formula	system	theory	remark	Marcus capture barrier (electron capture at charge +2) [eV]
baddeleyite-type hafnia	Sn-vacancy pair (Sn<sub>Hf</sub>–V<sub>O</sub>), on the O site with 3 Hf neighbours at a mean 2.08 Å, net spin 0 μB at charge +2 and 1 μB at charge +1, in a metastable form at charge +1	DD-r2SCAN	one charge is never the lowest (negative U); such barriers missed their lab check, and real ones can be far lower	0.18